With mBEEF, we obtain for monoclinic Ga₂Al₃NPAs₃ (#8) a mixing enthalpy with respect to Cm Ga₅NPAs₃ and Cm Al₅NPAs₃ of 41.64 meV atom⁻¹.